Simulation summary

Q: What does LDA give for a neutral W vacancy (site 3 of 4) in W2SSe3 (Pmm2) (24-atom cell, from the pure elements) (remark: doubtful: it includes the strain energy of another functional's geometry)?
A: The formation energy is 5.6 eV.

Q: What does WC give for neutral antisite Pd on the Ag sublattice (next to 3 Ag, 8 Au and 1 Pd) in PdAu₇Ag₄ (P1̄, No. 2) (24-atom host supercell, chemical potentials taken from the elemental phases) (remark: doubtful: it includes the strain energy of another functional's geometry)?
A: The formation energy is 0.0 eV.

Q: What does r2SCAN give for the neutral N interstitial in CaCu₄In (F4̄3m, No. 216) (24-atom host supercell, chemical potentials taken from the elemental phases)?
A: The formation energy is 0.9 eV.

Q: What does r2SCAN give for the neutral N interstitial in CaW₂B₆ (Immm, No. 71) (27-atom host supercell, chemical potentials taken from the elemental phases)?
A: The formation energy is 1.2 eV.

Q: What does MACE-MPA-0 (machine-learned potential) give for a neutral vacant Se site (site 1 of 2) in Cd₅ZnS₂Se₄ (P31m, No. 157) (36-atom host supercell, chemical potentials taken from the elemental phases)?
A: The formation energy is 2.7 eV.

Task: estimate the r2SCAN result for the neutral N interstitial in Sr₂Mg₂SiGe (P4mm, No. 99) (24-atom host supercell, chemical potentials taken from the elemental phases).
Answer: formation energy -0.4 eV

Q: What does PET-OMat-S (machine-learned potential) give for a neutral vacant Mn site (site 1 of 2) in RuMn₃S₆ (R3̄, No. 148) (30-atom host supercell, chemical potentials taken from the elemental phases) (remark: not the ground state)?
A: The formation energy is 2.0 eV.

Task: estimate the LDA result for neutral antisite Rh on the Ge sublattice in YRhAl₄Ge₂ (R3̄m, No. 166) (32-atom host supercell, chemical potentials taken from the elemental phases) (remark: doubtful: it includes the strain energy of another functional's geometry).
Answer: formation energy 0.4 eV

Q: What does PBEsol give for the neutral O interstitial in Y₂Zn₅Si (P2₁/m, No. 11) (32-atom host supercell, chemical potentials taken from the elemental phases)?
A: The formation energy is -3.4 eV.

Q: What does vdW-DF-cx give for a neutral Al-on-Ge antisite in Ni4AlGe (Pmc21) (24-atom cell, from the pure elements) (remark: doubtful: it includes the strain energy of another functional's geometry)?
A: The formation energy is -0.5 eV.

Task: estimate the SOGGA result for the neutral O interstitial in Ni₆Zn₂Ge (P6̄2m, No. 189) (27-atom host supercell, chemical potentials taken from the elemental phases) (remark: doubtful: it includes the strain energy of another functional's geometry).
Answer: formation energy 0.3 eV

Q: What does r2SCAN+D3(BJ) give for neutral antisite Cs on the Rb sublattice in Cs₂RbGaF₆ (Fm3̄m, No. 225) (40-atom host supercell, chemical potentials taken from the elemental phases)?
A: The formation energy is 0.5 eV.

Task: estimate the r2SCAN+D3(BJ) result for a neutral S vacancy in Nb2SSe3 (P-6m2) (36-atom cell, from the pure elements).
Answer: formation energy 2.4 eV

Q: What does r2SCAN give for a neutral Te-on-Pd antisite (6-fold site) in MgPd7As2Te2 (I4/mmm) (24-atom cell, from the pure elements)?
A: The formation energy is 2.0 eV.

Q: What does r2SCAN+D3(BJ)-ATM give for a neutral vacant Ca site in Ca₃LaY₃Te₈ (R3̄m, No. 166) (30-atom host supercell, chemical potentials taken from the elemental phases)?
A: The formation energy is 1.9 eV.

Task: estimate the LDA result for the neutral Cs self-interstitial in CsPbBiCl₆ (P312, No. 149) (27-atom host supercell, chemical potentials taken from the elemental phases) (remark: doubtful: it includes the strain energy of another functional's geometry).
Answer: formation energy -1.2 eV

Task: estimate the PBEsol result for the neutral H interstitial in ScPdCuSn (F4̄3m, No. 216) (32-atom host supercell, chemical potentials taken from the elemental phases).
Answer: formation energy 0.4 eV

Task: estimate the r2SCAN result for neutral antisite Zr on the Pd sublattice in ZrPdIn₅ (P4/mmm, No. 123) (28-atom host supercell, chemical potentials taken from the elemental phases).
Answer: formation energy 1.6 eV

Task: estimate the PBEsol result for a neutral vacant Y site in Mg₃Y₃CuZnAl (P6̄, No. 174) (27-atom host supercell, chemical potentials taken from the elemental phases).
Answer: formation energy 2.6 eV

Task: estimate the PET-OMAD-S (machine-learned potential) result for a neutral Nb-on-W antisite in ZrNbW4 (F-43m) (24-atom cell, from the pure elements).
Answer: formation energy 0.3 eV

Task: estimate the PET-OMAD-S (machine-learned potential) result for a neutral Zr interstitial in ZrIrIn5 (P4/mmm) (28-atom cell, from the pure elements).
Answer: formation energy 1.0 eV

Task: estimate the HSE06 result for a neutral vacant Y site (site 3 of 3) in Y₂Se₃ (C2/m, No. 12) (Y-rich environment, 30 atoms per supercell) (remark: doubtful: it includes the strain energy of another functional's geometry).
Answer: formation energy 8.0 eV

Q: What does HSE06 give for a neutral Ca vacancy in Sr2CaSbBr3 (P4/mmm) (28-atom cell, from the pure elements) (remark: doubtful: it includes the strain energy of another functional's geometry)?
A: The formation energy is 4.6 eV.

Q: What does TM give for a neutral vacant Tl site in TlAsTe₂ (R3m, No. 160) (28-atom host supercell, chemical potentials taken from the elemental phases) (remark: doubtful: it includes the strain energy of another functional's geometry)?
A: The formation energy is 0.9 eV.

Q: What does rev-vdW-DF2 give for a neutral vacant Ge site in Zr₃CuAl₃Ge₂ (P6̄2m, No. 189) (27-atom host supercell, chemical potentials taken from the elemental phases) (remark: doubtful: it includes the strain energy of another functional's geometry)?
A: The formation energy is 2.7 eV.

Q: What does r2SCAN+D3(BJ) give for a neutral In-on-Y antisite (site 5 of 5) in Y12In3Al (P4/mmm) (32-atom cell, from the pure elements)?
A: The formation energy is -0.8 eV.

Task: estimate the N12 result for a neutral vacant O site in LiOH (P4/nmm, No. 129) (24-atom host supercell, chemical potentials taken from the elemental phases) (remark: doubtful: it includes the strain energy of another functional's geometry).
Answer: formation energy 4.4 eV

Task: estimate the r2SCAN result for a neutral Sn interstitial in Cs2SnZn2Te4 (P-1) (27-atom cell, from the pure elements) (remark: doubtful: it includes the strain energy of another functional's geometry).
Answer: formation energy 2.4 eV

Q: What does HSE06 give for neutral antisite Ga on the In sublattice (site 1 of 2) in In₂Ga₃Al₃P₈ (Pm, No. 6) (32-atom host supercell, chemical potentials taken from the elemental phases) (remark: doubtful: it includes the strain energy of another functional's geometry)?
A: The formation energy is -0.4 eV.

Task: estimate the MACE-MPA-0 (machine-learned potential) result for the neutral N interstitial in MgRuAs (Pnma, No. 62) (24-atom host supercell, chemical potentials taken from the elemental phases).
Answer: formation energy 0.6 eV

Q: What does PBEsol give for a neutral vacant Cu site in V₆RhCu (Pm3̄, No. 200) (32-atom host supercell, chemical potentials taken from the elemental phases)?
A: The formation energy is 2.9 eV.

Task: estimate the PET-OMat-S (machine-learned potential) result for a neutral vacant In site (site 2 of 2) in RbYIn₂I₆ (R3, No. 146) (30-atom host supercell, chemical potentials taken from the elemental phases).
Answer: formation energy 0.7 eV